Calculated properties

SrMoO3 [P-1] by r2SCAN+U -> electric field gradient (EFG) Vzz at strontium nuclei -3.23 ×10²¹ V/m², EFG asymmetry (Sr) 0.73, unsigned quadrupole coupling constant (QCC) of Sr 23.8 MHz, frequency of the uppermost Sr NQR line 3.79 MHz
ordered Cs0.75Na0.25Si [Cmcm, orthorhombic] by r2SCAN -> ΔEf -0.14 eV atom⁻¹